Within PBEsol on HSE06 geometries, the Si_Ga–v_Ga center in cubic GaAs (q = 0, S = 1, approximate C1 symmetry) (remark: the ground state is unsure) is found to have a N↑ − N↓ summed over all As atoms of 1.67 electrons, a N↑ − N↓ summed over all Ga atoms of 0.32 electrons and a N↑ − N↓ summed over all Si atoms of 0.01 electrons.